Calculated properties

| crystal | symmetry | case | functional | remark | result |
|---|---|---|---|---|---|
| beta-SiC | - | Al incorporated on the Si sublattice (Al_{Si}), lowest formation energy configuration for each q | hybrid DFT (HSE06) | not checked against measurements | triply degenerate eigenvalue of the elastic dipole tensor (q = -1, EF = Ev, > 0 for dilatation of the crystal) 5.5 eV |
| MgO | Fm-3m | interstitial Al, in the lowest form on its migration path | hybrid DFT (HSE06) | not checked against measurements | triply degenerate eigenvalue of the elastic dipole tensor (q = +3, EF = Ev, > 0 for dilatation of the crystal) 28.6 eV |
| fcc Cu | - | substitutional Rh (Rh_{Cu}) | RPBE | the same calculation in PBEsol missed its lab check | diagonal component of the isotropic elastic dipole tensor, P11 = P22 = P33 (positive for lattice expansion) 2.0 eV |
| c-Si | - | Re interstitial defect (Re_{i}), lowest formation energy configuration for each q | hybrid DFT (HSE06) | - | principal value of the isotropic elastic dipole tensor, P, for q = 0 (positive = expansive) 0.1 eV |